formula, case, method, remark, result
amorphous InGaO_x (In/Ga = 1/1), "O atom (neighbours In at 2.22 Å (which has 5 O), In at 2.24 Å (5 O), Ga at 2.24 Å (5 O), In at 2.30 Å (5 O); 2.42 Å from the defect) at an O vacancy (charge +2; the missing O was bonded to 2 In and 1 Ga; nearest metals In at 1.9 Å, In at 2.3 Å, Ga at 2.6 Å, Ga at 3.1 Å and In at 3.2 Å), 1 eV broadening, energy scale calibrated to ZnO's measured peak", LAK with a full core hole on r2SCAN geometries, not checked against measurements; a learned potential made the glass, cross section at the 1st of 2 maxima in the O K-edge NEXAFS spectrum 1.26 Mb; peak absorption cross section at the oxygen K edge (2nd peak out of 2) 0.88 Mb
amorphous InGaZnO4 of low density (4.75 g/cm³), "O atom (neighbours In at 2.08 Å (which has 5 O), In at 2.16 Å (6 O), In at 2.17 Å (5 O)), defect-free, quenched sample 5, 1 eV broadening, energy scale calibrated to ZnO's measured peak", LAK with a full core hole on r2SCAN geometries, not checked against measurements; a learned potential made the glass, cross section at the 1st of 3 maxima in the O K-edge NEXAFS spectrum 0.88 Mb; peak absorption cross section at the oxygen K edge (2nd peak out of 3) 0.65 Mb; O K-edge NEXAFS cross section at the 3rd of 3 maxima 0.44 Mb